Q: What does HSE06 + spin-orbit coupling give for n-type carriers in BaYAgTe3 (Cmcm, #63)?
A: The Seebeck coefficient at 300 K (doping 1e+18 per cm³) is -431 μV/K, the Seebeck coefficient at 300 K (doping 1e+19 per cm³) is -238 μV/K, the Seebeck coefficient at 300 K (doping 1e+20 per cm³) is -83 μV/K and the Seebeck coefficient at 300 K (doping 1e+21 per cm³) is -22 μV/K.

Task: estimate the r²SCAN result for MnSc2S4 (C2/m).
Answer: mean phonon frequency (Mn) 134 cm-1, mean phonon frequency (Sc) 215 cm-1 and mean phonon frequency (S) 238 cm-1